Simulation summary

According to r2SCAN meta-GGA, the recoil ejection of SH from the surface of monolayer of MoS2, then modified (added H: 1.4 per nm²) (kick along the outward normal to the group SH as a whole, which has 3 S-Mo bonds to the surface and whose S lies 1.06 Å below the highest atom, 1.40 nm² cell at 0 K) has a mean S-Mo bond length between it and the substrate before the kick of 2.48 Å, an initial S-H bond length within the group of 1.40 Å, a total Bader charge of the group before recoil of -0.38 e, a pre-kick Bader charge of the kicked S of -0.41 e and a mean Bader charge on the bonded Mo neighbors before the kick of 1.08 e.